Computed values

r²SCAN gives AlInO3 (R-3c) a volume of 9.9 Å³/atom. SCAN gives BiRuAl2O6 (R3) (remark: doubtful: it includes the strain energy of another functional's geometry) a formation energy of -2.09 eV/atom. SCAN predicts that SnGeSi2O8 (P3m1) has a hole mass (harmonic mean over directions) of 2.186 m_e. GFN1-xTB (tight binding) gives In4P3Sb (P3m1) (on the lattice of In4As3Sb) a bulk modulus of 48 GPa.